Computed values

r2SCAN with HSE06 band edges predicts that a film of crystalline Zr3NbC4 on amorphous zirconia (remark: a learned potential made the glass; doubtful) has a Φ_Bp of 3.753 eV.
r2SCAN with hybrid band edges gives amorphous Al0.9Si0.1O0.94N0.4 on 4H-SiC (remark: a learned potential made the glass) a valence band offset (barrier for holes) of 1.551 eV.